formula & symmetry & system & method & remark & surface energy γ [J/m2] & experiment \\
\hline
nantokite (CuCl) & - & (110) slab, 5.6 Å thick film & PET-OMAD-S+D3(BJ) (machine-learned potential) & - & 0.22 & - \\
(001) δ-HfN surface & - & 6.7 Å thick film & MACE-MPA-0 (machine-learned potential) & - & 1.43 & - \\
Ni3Sn & P63/mmc & (0001) surface, 8.4 Å film & LDA & - & 1.84 & - \\
(11-20) rhombohedral Al₂O₃ surface & R3m & 7.5 Å thick film & SCAN & doubtful: it includes the strain energy of another functional's geometry & 1.81 & Al2O3 (phase not stated): mean surface energy 0.905 J/m² (polycrystal) \\